DFT results

PET-MAD-S 1.6 (machine-learned potential) gives the (112̄0) facet of Ti₄C₂SbP (No. 187) (d_slab = 6.3 Å) an E_surf of 2.3 J m⁻².

DFT-r2SCAN predicts that the (110) facet of In₂MnZr₂Se₆ (No. 12) (d_slab = 10.9 Å) has an E_surf of 0.5 J m⁻².

DFT-PBEsol gives the (112̄0) facet of zeta-Ti₄N₃ (d_slab = 4.5 Å) an E_surf of 2.8 J m⁻².

r2SCAN+SOC predicts that the (100) facet of Zr₈Cu (No. 139) (d_slab = 18.9 Å) (remark: doubtful: it includes the strain energy of another functional's geometry) has an E_surf of 1.8 J m⁻².

DFT-PBEsol gives the (100) facet of InGa₂As₂Sb (No. 44) (d_slab = 8.4 Å) an E_surf of 0.5 J m⁻².

DFT-PBEsol predicts that the (112̄0) facet of CuZnOS (No. 156) (d_slab = 8.3 Å) has an E_surf of 0.6 J m⁻².

DFT-HSE06 predicts that the (101) surface of Zr2Ta2Rh (I4/mmm) (6.5 Å film) (remark: doubtful: it includes the strain energy of another functional's geometry) has an E_surf of 2.2 J m⁻².

MACE-MPA-0 (machine-learned potential) predicts that the (110) facet of La₄AgAl (No. 123) (d_slab = 5.4 Å) has an E_surf of 0.7 J m⁻².

DFT (LDA) gives the (010) facet of La₂AgSi (No. 11) (d_slab = 8.8 Å) (remark: doubtful: it includes the strain energy of another functional's geometry) an E_surf of 1.1 J m⁻².

DFT-HSE06 gives the (010) facet of AuGaSe₂ (No. 33) (d_slab = 4.3 Å) an E_surf of -0.1 J m⁻².

DFT-r2SCAN gives the (110) facet of V₃Cr₅ (No. 123) (d_slab = 6.1 Å) an E_surf of 3.4 J m⁻².

HSEsol+SOC gives the (100) facet of Sr₂SnSb₂ (No. 127) (d_slab = 16.4 Å) (remark: doubtful: it includes the strain energy of another functional's geometry) an E_surf of 0.4 J m⁻².

MACE-MPA-0 (machine-learned potential) gives the (100) facet of ZrInTe (No. 139) (d_slab = 6.0 Å) an E_surf of 0.8 J m⁻².

PET-OMat-S (machine-learned potential) gives the (112̄0) facet of cobalt monoaluminide (No. 156) (d_slab = 4.0 Å) an E_surf of 1.7 J m⁻².

r2SCAN+rVV10 predicts that the (110) surface of Pb5S3Se2 (I4/mmm) (12.0 Å film) has an E_surf of 0.3 J m⁻².

PET-MAD-S 1.6 (machine-learned potential) predicts that the (11-20) surface of Y2ScN3 (P-3m1) (8.4 Å film) has an E_surf of 2.5 J m⁻².